Calculations on a neutral arsenic vacancy (V(As)) (site 3 of 5) in AlAs5Ga4 (space group Cm, #8) (30-atom supercell, referenced to the pure elements) with optB86b-vdW (remark: doubtful: it includes the strain energy of another functional's geometry) yield a formation energy E_f of 3.08 eV.

Calculations on a nanosheet of aluminum chloride (space group R-3, #148) (number of layers: 2) with optB88-vdW yield an electron affinity of 2.61 eV.

Calculations on aluminum on the germanium site (Al(Ge)) in Co5Fe2Ge (space group Pbam, #55) (site fraction 1/4) with SevenNet-0 (machine-learned potential) yield a substitutional energy of -0.64 eV.

Calculations on the CoFe3Mn(100) surface (space group Imm2, #44) (6.0 Å thin film) with PBEsol (remark: doubtful) yield a magnetic moment of 1.57 μB per atom.